Computed values

Crystal	Symmetry	System	Method	Minimum K–O interatomic distance in charge state -3 [angstrom]	K displacement from the ideal lattice site, charge state -3 [angstrom]
monoclinic HfO2	P21/c	K on Hf's site	hybrid DFT (HSE06)	2.30	0.11